{"formula": "ordered Sc0.75Al0.25N", "sg": "I4/mmm, tetragonal", "case": "biaxially strained by -0.5% in the (001) plane", "xc": "DFT-PBEsol", "strain normal to the (001) plane [%]": 0.295}
{"formula": "Pb2TiSnO6", "sg": "Pmm2, orthorhombic", "case": "biaxially strained by -2.4% in the (001) plane", "xc": "DFT-PBEsol", "strain normal to the (001) plane [%]": 6.315}
{"formula": "Ba2FeNbO6 (BFN)", "sg": "P4/mmm, tetragonal", "case": "biaxially strained by -3% in the (001) plane", "xc": "DFT-PBEsol", "remark": "not the ground state", "strain normal to the (001) plane [%]": 3.366}
{"formula": "ZrAgZnC2", "sg": "I-4m2, tetragonal", "case": "biaxially strained by -0.8% in the (001) plane", "xc": "DFT-PBE", "strain normal to the (001) plane [%]": 0.581}
{"formula": "ordered Hf0.75Zr0.25O2", "sg": "P-4m2, tetragonal", "case": "biaxially strained by +1.2% in the (001) plane", "xc": "DFT-PBE", "strain normal to the (001) plane [%]": -0.454}
{"formula": "Fe2CoPd", "sg": "P4/mmm", "case": "-1.2% biaxial strain in the (001) plane", "xc": "DFT-PBE", "strain normal to the (001) plane [%]": 1.544}
{"formula": "ordered PbHf0.5Ti0.5O3", "sg": "P4mm, tetragonal", "case": "biaxially strained by +1.5% in the (001) plane", "xc": "DFT (LDA)", "strain normal to the (001) plane [%]": -1.409}
{"formula": "orthorhombic caustic soda", "case": "biaxially strained by +3% in the (001) plane", "xc": "DFT-r2SCAN", "strain normal to the (001) plane [%]": -1.006}
{"formula": "BaNi2P2", "sg": "I4/mmm, tetragonal", "case": "biaxially strained by -2% in the (001) plane", "xc": "DFT-PBE", "strain normal to the (001) plane [%]": 2.448}
{"formula": "ordered ZnS0.8Se0.2", "sg": "I-4m2, tetragonal", "case": "biaxially strained by -1.2% in the (001) plane", "xc": "DFT-r2SCAN", "strain normal to the (001) plane [%]": 1.438}
{"formula": "Sr2TiRuO6", "sg": "P4/mbm", "case": "-2% biaxial strain in the (001) plane", "xc": "DFT-PBE", "strain normal to the (001) plane [%]": 1.548}
{"formula": "LuSi2NbO8", "sg": "I-4m2, tetragonal", "case": "biaxially strained by -1.5% in the (001) plane", "xc": "DFT-PBEsol", "strain normal to the (001) plane [%]": 0.936}
{"formula": "Cu2CdSiSe4", "sg": "I-4, tetragonal", "case": "biaxially strained by +2.4% in the (001) plane", "xc": "DFT-PBEsol", "strain normal to the (001) plane [%]": -3.223}
{"formula": "Sc2Ru3Ni3C2", "sg": "P-4m2", "case": "+2% biaxial strain in the (001) plane", "xc": "DFT-PBE", "strain normal to the (001) plane [%]": -1.486}
{"formula": "ordered Si2.5Ge0.5C2", "sg": "I-4, tetragonal", "case": "biaxially strained by -1% in the (001) plane", "xc": "DFT-PBE", "strain normal to the (001) plane [%]": 0.653}
{"formula": "SrLaCuO4", "sg": "I4mm, tetragonal", "case": "biaxially strained by -1.5% in the (001) plane", "xc": "DFT-r2SCAN", "strain normal to the (001) plane [%]": 1.643}